DFT results

crystal; space group; case; functional; magnetic moment [μB/atom]
(101)-oriented Fe2P2Sr surface; I4/mmm; 3.6 Å thick layer; PBEsol+SOC; 0.76